DFT (r2SCAN) run on baddeleyite-type hafnium oxide, (Lu_Hf–Sr_Hf) defect complex finished: E_rel (lowest found at r = 4.54 Å, q = -3, zero at the nearest pair) = -0.12 eV
DFT (r2SCAN) run on GaN (gallium nitride), (Ca_Ga–V_Ga) defect complex (remark: Ca_Ga–v_Ga(-4) may not be converged; Ca_Ga–v_Ga can rearrange into a lower defect) finished: E_rel (lowest found at r = 4.5 Å, q = -4, zero at the nearest pair) = -0.14 eV
DFT (r2SCAN) run on monoclinic zirconia, (Al_Zr–C_O) defect complex finished: E_rel (lowest found at r = 4.63 Å, q = -3, zero at the nearest pair) = -0.26 eV, E_rel (lowest found at r = 4.94 Å, q = -3, zero at the nearest pair) = -0.19 eV
DFT (r2SCAN) run on 4H-SiC [P63mc], B on C's site next to O on C's site finished: E_rel (lowest found at r = 4.35 Å, q = +1, zero at the nearest pair) = 0.39 eV, E_rel (lowest found at r = 4.36 Å, q = +1, zero at the nearest pair) = 0.39 eV
DFT (r2SCAN) run on InP (indium phosphide), (Cd_In–Zn_In) defect complex finished: E_rel (lowest found at r = 5.91 Å, q = -2, zero at the nearest pair) = -0.08 eV